Within DFT (PBEsol), Ba₂N₂Br (C2/c, no. 15) (uniaxial strain ε = -2.4% along [100]) is found to have a cell volume per atom of 23.7 A^3/atom.

Within HSE06 hybrid DFT, the Mg-Y-Sc-Pd compound MgYScPd₂ (I4̄m2, no. 119) is found to have a theoretical energy band gap of 0.00 eV.

Within TASK, K₂Au₂SeS₃ (Amm2, no. 38) is found to have a directional harmonic mean hole mass ⟨1/m_h*⟩⁻¹ of 1.973 mₑ.

Within EAM (force field), the Pt-Pd compound Pt₅Pd₃ (R3̄m, no. 166) is found to have a cell volume per atom of 14.8 A^3/atom.

Within r2SCAN meta-GGA, the V-Ni-Bi compound VNi₆Bi (P4/mmm, no. 123) (ε_biax = -1% in the (001) plane) is found to have a cell volume per atom of 12.2 A^3/atom.

BaRh2GaAs (I4mm) (+0.5% biaxial strain in the (100) plane) was studied in HSE06 hybrid DFT, where its theoretical energy band gap equals 0.00 eV.

Within AM05, Sr₃In₂As₄ (strontium indium arsenide) (C2/m, no. 12) (remark: doubtful: it includes the strain energy of another functional's geometry) is found to have an enthalpy of formation of -0.87 eV/atom.

Within HSE06 hybrid DFT, RbCl₂F (P4/mmm, no. 123) (uniaxial strain ε = +1% along [100]) is found to have a c-axis length of 7.003 Å, a crystal density of 2.593 g/cm³, a mean nearest-neighbour (NN) spacing of 2.344 Å, a shortest Cl–neighbor distance in the first coordination shell of 2.029 Å, a longest Cl bond length in the first coordination shell of 2.029 Å and an average transverse strain of -0.205 %.

Ge₂Bi₂Se₅ (R3m, no. 160) was studied in rev-vdW-DF2 (remark: doubtful: the gap is so narrow that the bands may be crossed or inverted), where its theoretical energy band gap equals 0.09 eV.

Within MS0, SnGeSSe (R3m, no. 160) is found to have an enthalpy of formation of -0.23 eV/atom.

Within r2SCAN meta-GGA, ordered KSe₀.₅S₀.₅ (P6₃mc, no. 186) (+4.5% (0001) biaxial strain, out-of-plane dimension fixed) is found to have a theoretical direct band gap of 1.607 eV.

ZrRu₂N₃ (zirconium ruthenium nitride) (P4/mmm, no. 123) was studied in DFT (PBEsol) (remark: without LO-TO splitting), where its highest-frequency Γ mode without LO–TO splitting equals 549 cm⁻¹.

CsHF₂ (R3̄m, no. 166) was studied in r2SCAN meta-GGA, where its enthalpy of formation equals -2.39 eV/atom. In the lab, CsHF2 (I4/mcm) shows a formation enthalpy of -904.2 kJ/mol (298 K).

KVCl₆ (potassium vanadium chloride) (F4̄3m, no. 216) was studied in MACE-MPA-0 (machine-learned potential), where its cell volume per atom equals 30.5 A^3/atom.

Within HSE06 hybrid DFT, Zn₂SnSe₄ (zinc tin selenide) (I4̄, no. 82) (P = 1.5 GPa) is found to have a theoretical energy band gap of 1.80 eV.

Within DD-r²SCANH, KCaBr₃ (potassium calcium bromide) (Cmcm, no. 63) (ε_biax = -1.5% in the (001) plane) is found to have a theoretical direct band gap of 7.435 eV.

Within OFR2, Tl₂AgRhH₆ (thallium silver rhodium hydride) (P3̄m1, no. 164) is found to have an enthalpy of formation of 0.06 eV/atom.

Within DFT-LDA, I (P2/c) is found to have a minimum optical phonon frequency ω_min at the Γ point (imaginary modes negative) of 36.93 cm⁻¹.

Ti₂Pt₂NiCuAl₂ (P4̄m2, no. 115) was studied in r2SCAN meta-GGA, where its unit-cell parameter a equals 4.304 Å, its c-axis length equals 6.089 Å, its crystal density equals 9.747 g/cm³ and its mean nearest-neighbour (NN) spacing equals 2.627 Å.

Within DFT (PBEsol), rutile SnO2 (P42/mnm) (+0.75% biaxial strain in the (100) plane) (remark: without LO-TO splitting) is found to have a highest-frequency Γ mode without LO–TO splitting of 727 cm⁻¹. Experiment gives unstrained SnO2 (rutile, P42/mnm) a highest zone-centre phonon of 776 cm⁻¹ (B2g Raman).

the Pd-Ni-Ag-In compound PdNi₂AgIn₂ (Cmmm, no. 65) was studied in DFT (PBEsol), where its Debye temperature (elastic) equals 279.5 K.

Within HSE06 hybrid DFT, Al₆P₃SbAs₂ (Cm, no. 8) is found to have an enthalpy of formation of -0.58 eV/atom.

Within HSE06 hybrid DFT, SrTiIrGa (F-43m) is found to have a theoretical energy band gap of 0.99 eV.

Within r²SCAN+D3(BJ)-ATM, rhombohedral double perovskite Ba₂BiSbO₆ is found to have a max. Γ phonon freq. (computed cell) of 691.5 cm⁻¹.

Within DFT (PBEsol), Pd7Cd (Fm-3m) (-2.4% uniaxial strain along [110]) is found to have a minimum optical phonon frequency ω_min at the Γ point (imaginary modes negative) of 91.89 cm⁻¹.

Within DFT (PBEsol), Zn₅S₂Se₂Te (I4̄m2, no. 119) is found to have a CBM effective mass of 0.11 mₑ.

VS (Pnma) (+1.5% shear strain between [001] and [100]) was studied in HISS, where its theoretical energy band gap equals 0.00 eV.

Ti2AsS2 (C2/m) was studied in HISS, where its theoretical energy band gap equals 0.00 eV.

Within PET-MAD-S 1.6 (machine-learned potential), the Zr-Li compound Zr₅Li (P4/mmm, no. 123) is found to have an enthalpy of formation of 0.11 eV/atom.

Within DFT-LDA, RbInS₂ (rubidium indium sulfide) (I4̄m2, no. 119) is found to have an enthalpy of formation of -1.11 eV/atom.

Within r2SCAN meta-GGA, VW₂CN₂ (Amm2, no. 38) is found to have an electronic DOS in a window of about ±0.2 eV centered on the Fermi energy of 0.349 states/eV per atom, a direction-averaged ω_p of 4.345 eV and a mean ρ_0 × λ over crystal directions of 12.22 10⁻¹⁶ Ω m².

Within DFT (PBEsol), the Hf-Pt-Zn-Hg compound Hf₄Pt₄Zn₃Hg (P1̄, no. 2) (remark: doubtful: the cell and its end members may not have kept one structure) is found to have a mixing energy relative to HfPtZn and HfPtHg in the Cmcm structure of 0.673 meV atom⁻¹.